Computed values

B3LYP-D4/C-PCM predicts that the first intermediate in the aqueous cleavage of the Si-O bond of Si(OSiH3)2F-OSiH3 (a cluster model of SiO2) by H3PO4 with H3O⁺ (3 further explicit waters, etchant at 1 mol/L, its parts already together, associative path; at this point: adduct) has a Si-O distance (bond to the leaving group) of 1.642 Å. B3LYP-D4/C-PCM gives the intermediate in the aqueous cleavage of the Si-O bond of Si(CH3)2F-OSiH3 (a cluster model of a low-k organosilicate) by H3PO4 (3 further explicit waters, etchant at 1 mol/L, associative path; at this point: adduct) a Si-O distance (bond to the leaving group) of 1.718 Å. B3LYP-D4/C-PCM predicts that the first transition state for Si–O bond cleavage in Si(OSiH3)(OH)2-OSiH3 (SiO2 cluster model) by HF in water (no further explicit waters, etchant at 1 mol/L, associative path; at this point: Si-F forms and H transfer) has a Si-O distance (bond to the leaving group) of 1.629 Å, a magnitude of the imaginary frequency of 320 cm-1, a Si-F distance (forming bond) of 2.239 Å and an angle between the forming bond and the bond to the leaving group of 166 degrees. B3LYP-D4/C-PCM predicts that the first intermediate in the aqueous cleavage of the Si-O bond of SiF3-OSi(OH)3 (a cluster model of SiO2) by water (helped by H2SO4) (3 further explicit waters, etchant at 1 mol/L, its parts already together, associative path; at this point: adduct) has a Si-O distance (bond to the leaving group) of 1.618 Å. B3LYP-D4/C-PCM gives the intermediate in the aqueous cleavage of the Si-O bond of Si(CH(CH3)2)(OH)2-OSiH3 (a cluster model of a low-k film or a silane's monolayer) by acid hydrolysis with H3O⁺ (3 further explicit waters, etchant at 1 mol/L, associative path; at this point: adduct) a Si-O distance (bond to the leaving group) of 1.828 Å. B3LYP-D4/C-PCM predicts that the third intermediate in the aqueous cleavage of the Si-O bond of Si(OH)3-OH by HF with HCl (3 further explicit waters, etchant at 1 mol/L, its parts already together, associative path; at this point: adduct) has a Si-O distance (bond to the leaving group) of 1.991 Å, a Si-F distance (new bond) of 1.672 Å and an angle between the new bond and the bond to the leaving group of 178 degrees. B3LYP-D4/C-PCM predicts that aqueous Si(OH)3-OB(OH)2 (before any attack on the bond shown by the dash) has a Si-O distance (bond to the leaving group) of 1.634 Å. B3LYP-D4/C-PCM gives the third transition state in the aqueous cleavage of the Si-O bond of SiF3-OSi(OSiH3)3 (a cluster model of SiO2) by water (3 further explicit waters, in pure water, associative path; at this point: H transfer) a Si-O distance (bond to the leaving group) of 1.866 Å and a magnitude of the imaginary frequency of 460 cm-1. B3LYP-D4/C-PCM gives the second transition state for Si–O bond cleavage in Si(OSiH3)(OH)2-OH (SiO2 cluster model) by H3PO4 in aqueous solution (3 further explicit waters, etchant at 1 mol/L, associative path; at this point: Si-O breaks) a Si-O distance (bond to the leaving group) of 2.269 Å and a magnitude of the imaginary frequency of 88 cm-1. B3LYP-D4/C-PCM gives the third transition state in the aqueous cleavage of the Si-O bond of SiF2-O in the ring SiF2O(SiH2O)4 (a cluster model of SiO2) by HF with H3O⁺ (3 further explicit waters, etchant at 1 mol/L, its parts already together, associative path; at this point: Si-O breaks) a Si-O distance (bond to the leaving group) of 2.190 Å and a magnitude of the imaginary frequency of 160 cm-1. B3LYP-D4/C-PCM gives the first transition state for Si-O bond cleavage by HF with H3O⁺ in the SiO2 cluster model SiF3-OSi(OH)2F in water (3 further explicit waters, etchant at 1 mol/L, its parts already together, associative path; at this point: Si-F forms and H transfer) a Si-O distance (bond to the leaving group) of 1.599 Å, a magnitude of the imaginary frequency of 200 cm-1, a Si-F distance (forming bond) of 2.237 Å and an angle between the forming bond and the bond to the leaving group of 84 degrees. B3LYP-D4/C-PCM predicts that the fifth transition state in the aqueous cleavage of the Si-O bond of SiF3-OSi(NH2)3 (a cluster model of silicon oxynitride) by OH⁻ (3 further explicit waters, etchant at 1 mol/L, associative path; at this point: Si-O breaks) has a Si-O distance (bond to the leaving group) of 2.564 Å and a magnitude of the imaginary frequency of 107 cm-1. B3LYP-D4/C-PCM gives the second intermediate in the aqueous cleavage of the Si-O bond of Si(OH)3-OSiH3 (a cluster model of SiO2) by HF2⁻ with NH4⁺ (3 further explicit waters, etchant at 1 mol/L, its parts already together, associative path; at this point: adduct) a Si-O distance (bond to the leaving group) of 1.916 Å, a Si-F distance (new bond) of 1.686 Å and an angle between the new bond and the bond to the leaving group of 178 degrees. B3LYP-D4/C-PCM gives the second transition state in the aqueous cleavage of the Si-O bond of Si(OH)3-OSiF3 (a cluster model of SiO2) by acid hydrolysis with H3O⁺ (3 further explicit waters, etchant at 1 mol/L, associative path; at this point: Si-O breaks and H transfer) a Si-O distance (bond to the leaving group) of 1.982 Å and a magnitude of the imaginary frequency of 278 cm-1. B3LYP-D4/C-PCM gives the second transition state in the aqueous cleavage of the Si-O bond of Si(CH3)3-OSi(OH)3 (a cluster model of a silylated oxide or low-k film) by F⁻ with NH4⁺ (3 further explicit waters, etchant at 1 mol/L, its parts already together, associative path; at this point: Si-O breaks) a Si-O distance (bond to the leaving group) of 2.332 Å and a magnitude of the imaginary frequency of 92 cm-1. B3LYP-D4/C-PCM predicts that the second transition state in the aqueous cleavage of the Si-O bond of Si(OSiH3)F2-OSiH3 (a cluster model of SiO2) by water (helped by NH4⁺) (3 further explicit waters, etchant at 1 mol/L, associative path; at this point: H transfer) has a Si-O distance (bond to the leaving group) of 1.647 Å and a magnitude of the imaginary frequency of 533 cm-1. B3LYP-D4/C-PCM gives the second intermediate in the aqueous cleavage of the Si-O bond of Si(OH)F2-OSi(OH)3 (a cluster model of SiO2) by water (3 further explicit waters, in pure water, associative path; at this point: adduct) a Si-O distance (bond to the leaving group) of 1.661 Å. B3LYP-D4/C-PCM gives the first transition state in the aqueous cleavage of the Si-O bond of Si(CH2NH2)(OH)2-OSiH3 (a cluster model of a low-k film or a silane's monolayer) by F⁻ (3 further explicit waters, etchant at 1 mol/L, associative path; at this point: Si-F forms) a Si-O distance (bond to the leaving group) of 1.690 Å, a magnitude of the imaginary frequency of 130 cm-1, a Si-F distance (forming bond) of 2.191 Å and an angle between the forming bond and the bond to the leaving group of 176 degrees. B3LYP-D4/C-PCM gives the first transition state in the aqueous cleavage of the Si-O bond of SiF3-OGe(OH)3 (a cluster model of SiGe's oxide) by water (3 further explicit waters, in pure water, associative path; at this point: Si-O forms) a Si-O distance (bond to the leaving group) of 1.600 Å, a magnitude of the imaginary frequency of 154 cm-1, a Si-O distance (forming bond) of 2.259 Å and an angle between the forming bond and the bond to the leaving group of 83 degrees. B3LYP-D4/C-PCM gives the first transition state in the aqueous cleavage of the Si-O bond of Si(C3H7)(OH)2-OSiH3 (a cluster model of a low-k film or a silane's monolayer) by HF with H3O⁺ (3 further explicit waters, etchant at 1 mol/L, its parts already together, associative path; at this point: Si-F forms and 3 H transfers) a Si-O distance (bond to the leaving group) of 1.620 Å, a magnitude of the imaginary frequency of 250 cm-1, a Si-F distance (forming bond) of 2.287 Å and an angle between the forming bond and the bond to the leaving group of 84 degrees. B3LYP-D4/C-PCM predicts that the first transition state for Si–O bond cleavage in Si(OSiH3)3-OSiH3 (SiO2 cluster model) by H3PO4 in water (3 further explicit waters, etchant at 1 mol/L, associative path; at this point: Si-O forms) has a Si-O distance (bond to the leaving group) of 1.659 Å, a magnitude of the imaginary frequency of 91 cm-1, a Si-O distance (forming bond) of 2.139 Å and an angle between the forming bond and the bond to the leaving group of 83 degrees. B3LYP-D4/C-PCM predicts that the second intermediate in the aqueous cleavage of the Si-O bond of SiF3-OB(OH)2 (a cluster model of borosilicate glass) by HF (3 further explicit waters, etchant at 1 mol/L, associative path; at this point: adduct) has a Si-O distance (bond to the leaving group) of 1.705 Å. B3LYP-D4/C-PCM gives the second transition state in the aqueous cleavage of the Si-O bond of Si(OH)3-OGe(OH)3 (a cluster model of SiGe's oxide) by HF with H3O⁺ (3 further explicit waters, etchant at 1 mol/L, its parts already together, associative path; at this point: H transfer) a Si-O distance (bond to the leaving group) of 1.824 Å and a magnitude of the imaginary frequency of 432 cm-1. B3LYP-D4/C-PCM predicts that the first intermediate in the aqueous cleavage of the Si-O bond of Si(OPO(OH)2)(OSiH3)2-OSiH3 (a cluster model of SiO2) by HF2⁻ (3 further explicit waters, etchant at 1 mol/L, associative path; at this point: adduct) has a Si-O distance (bond to the leaving group) of 1.755 Å, a Si-F distance (new bond) of 1.741 Å and an angle between the new bond and the bond to the leaving group of 178 degrees. B3LYP-D4/C-PCM gives the third transition state for Si–O bond cleavage in Si(OH)F2-OSi(OH)3 (SiO2 cluster model) by HF in water (3 further explicit waters, etchant at 1 mol/L, associative path; at this point: Si-O breaks) a Si-O distance (bond to the leaving group) of 2.196 Å and a magnitude of the imaginary frequency of 109 cm-1. B3LYP-D4/C-PCM gives the SiO2 cluster model Si(OH)2F-OSiH3 in the intermediate state of its Si–O bond-breaking reaction with OH⁻ in water (1 further explicit water, etchant at 1 mol/L, associative path; at this point: adduct) a Si-O distance (bond to the leaving group) of 1.747 Å. B3LYP-D4/C-PCM gives the third transition state in the aqueous cleavage of the Si-O bond of Si(OH)-O at a corner of the cage Si4O6, whose other corners bear H (a cluster model of SiO2) by water (3 further explicit waters, in pure water, associative path; at this point: Si-O breaks and H transfer) a Si-O distance (bond to the leaving group) of 2.118 Å and a magnitude of the imaginary frequency of 184 cm-1. B3LYP-D4/C-PCM gives intermediate 2 of the SiF3-OSi(OSiH3)3 + HF2⁻ reaction in water (Si–O scission, cluster model of SiO2) (3 further explicit waters, etchant at 1 mol/L, associative path; at this point: adduct) a Si-O distance (bond to the leaving group) of 1.745 Å. B3LYP-D4/C-PCM predicts that the 1st TS for Si-O cleavage with H2PO4⁻(aq) as the etching species and the Si(OH)2F-OSiH3 cluster standing in for SiO2 (3 further explicit waters, etchant at 1 mol/L, associative path; at this point: Si-O forms) has a Si-O distance (bond to the leaving group) of 1.630 Å, a magnitude of the imaginary frequency of 140 cm-1, a Si-O distance (forming bond) of 2.321 Å and an angle between the forming bond and the bond to the leaving group of 81 degrees. B3LYP-D4/C-PCM predicts that the third transition state in the aqueous cleavage of the Si-O bond of Si(OH)2F-OSi(OH)3 (a cluster model of SiO2) by H3PO4 with H3O⁺ (3 further explicit waters, etchant at 1 mol/L, its parts already together, associative path; at this point: Si-O breaks) has a Si-O distance (bond to the leaving group) of 2.245 Å and a magnitude of the imaginary frequency of 85 cm-1. B3LYP-D4/C-PCM gives the third transition state in the aqueous cleavage of the Si-O bond of Si(OH)2F-OSiH3 (a cluster model of SiO2) by H3PO4 with H3O⁺ (3 further explicit waters, etchant at 1 mol/L, its parts already together, associative path; at this point: Si-O breaks) a Si-O distance (bond to the leaving group) of 2.265 Å and a magnitude of the imaginary frequency of 122 cm-1. B3LYP-D4/C-PCM gives the first transition state in the aqueous cleavage of the Si-O bond of SiH(OH)2-OSiH3 (a cluster model of hydrogen silsesquioxane) by H3PO4 (3 further explicit waters, etchant at 1 mol/L, associative path; at this point: Si-O forms) a Si-O distance (bond to the leaving group) of 1.637 Å, a magnitude of the imaginary frequency of 119 cm-1, a Si-O distance (forming bond) of 2.215 Å and an angle between the forming bond and the bond to the leaving group of 81 degrees.